First-principles data

Within DFT (PBEsol), BiSbS2O6F2 in Pm (remark: doubtful: the cell and its end members may not have kept one structure) is found to have an energy of mixing from BiSO3F and SbSO3F in the P21/m structure of 4.927 meV/atom.